Simulation summary

PSG with a 1:8 P:Si atomic ratio (modeled as Si32P4O74), reaction P-O + H2O → P-OH + H-O of one molecule with one P-O bond, reacted state of one typical bond of 1.57 Å, first shell of 4 O around the attacked P and 1 P + 1 Si around the departing O, whose bond angle is 132° by r2SCAN+rVV10 (remark: the glass is a bond-switching model) -> distance from the attacked P to the leaving O 2.97 Å, distance from the attacked P to the molecule's O 1.57 Å, distance from the molecule's O to the transferred H 3.93 Å, distance from the leaving O to the transferred H 0.98 Å